{"compound": "BeHg3Te2S2", "space_group": "Amm2", "method": "mBEEF", "formation energy [eV per atom]": -0.23}
{"compound": "AuPdV", "space_group": "No. 107", "method": "DFT (r2SCAN)", "lowest optical phonon at the zone centre (negative if imaginary) [cm⁻¹]": 92.03}
{"compound": "VAgSrTe3", "space_group": "No. 11", "method": "optPBE-vdW", "theoretical band gap [eV]": 0.00}
{"compound": "Sn3Ge4C", "space_group": "No. 160", "method": "PBEsol+SOC", "density of states within about 0.4 eV of the Fermi level [states/eV per atom]": 0.185}
{"compound": "AsSe2", "space_group": "No. 12", "system": "2D sheet, 2 ML", "method": "rVV10", "remark": "doubtful", "electron affinity [eV]": 4.38}
{"compound": "Sc3Ge4", "space_group": "No. 63", "method": "DFT (r2SCAN)", "lattice constant a [Å]": 3.837, "lattice constant b [Å]": 10.13, "lattice constant c [Å]": 13.66}
{"compound": "Ga2RuHf6", "space_group": "No. 189", "method": "HSE12s", "density of states within about 0.4 eV of the Fermi level [states/eV per atom]": 0.772}
{"compound": "Sc3Zr5N8", "space_group": "R-3m", "system": "C substituting for N (next to 3 Sc and 3 Zr), 1 in 16", "method": "DFT (r2SCAN)", "density of states within about 0.4 eV of the Fermi level [states/eV per atom]": 0.248}
{"compound": "PtCo", "system": "(10-10) surface slab, roughly 9 Å in thickness, outermost Pt sites occupied by Al", "method": "DFT (r2SCAN)", "density of states within about 0.2 eV of the Fermi level [states/eV per atom]": 0.741, "spin polarisation near the Fermi level [%]": -51.07, "largest spin moment on one atom [μB]": 2.134}
{"compound": "NiHf3Ge2 (001) surface", "space_group": "No. 62", "system": "10.2 Å thin film", "method": "MACE-MPA-0 (machine-learned potential)", "surface energy [J/m²]": 1.71}
{"compound": "Sc8Te9Se3", "space_group": "No. 6", "method": "PET-MAD-S 1.6 (machine-learned potential)", "volume [Å³ per atom]": 26.0}
{"compound": "ZnLiKO2", "space_group": "No. 12", "method": "DFT (r2SCAN)", "formation energy [eV per atom]": -1.71}
{"compound": "Cd4Se3Te", "space_group": "No. 38", "system": "V_Cd× (next to 4 Se), 32-site supercell", "method": "DFT (r2SCAN)", "mean outward shift of the defect site's first shell of neighbours [Å]": -0.090, "largest shift of a host atom [Å]": 0.129}
{"compound": "Al2CuO4", "space_group": "No. 227", "system": "Ag_Cu, 1 of 4 replaced", "method": "HISS", "remark": "doubtful: this method may have relaxed the cell to another structure than the given one", "density of states within about 0.4 eV of the Fermi level [states/eV per atom]": 0.050, "spin polarisation near the Fermi level [%]": -100}
{"compound": "CrLaCl2F4", "space_group": "No. 139", "method": "DFT (r2SCAN)", "magnetic moment [μB per atom]": 0.38}
{"compound": "GaCd2AgSe4 (010) surface", "space_group": "No. 8", "system": "10.4 Å thin film", "method": "hybrid DFT (HSE06)", "ionization energy [eV]": 6.02}